Simulation summary

crystal	method	work of separation [J/m²]	shortest distance across [Å]	interface dipole [eV]
Fm-3m RbI(100) on a R-3 BaSnF6(10-10) substrate	r2SCAN+rVV10	0.246	2.63	-0.0606